{"formula": "AlN", "case": "Si_Al–Li_Al complex, charge state 0, total spin 1/2, approximate point group C1", "xc": "PBEsol on HSE06 geometries", "integrated spin density summed over all Al sites [electrons]": 0.02, "integrated spin density summed over all Li sites [electrons]": 0.02, "integrated spin density summed over all N sites [electrons]": 0.96, "integrated spin density summed over all Si sites [electrons]": 0.00}
{"formula": "α-Al2O3", "case": "Ca_Al–C_Al complex, charge state +1, total spin 1/2, approximate point group C1", "xc": "DD-PBE0 on HSE06 geometries", "remark": "a lower, rearranged state exists", "integrated spin density summed over all Al sites [electrons]": -0.01, "integrated spin density summed over all C sites [electrons]": 0.00, "integrated spin density summed over all Ca sites [electrons]": 0.02, "integrated spin density summed over all O sites [electrons]": 0.99}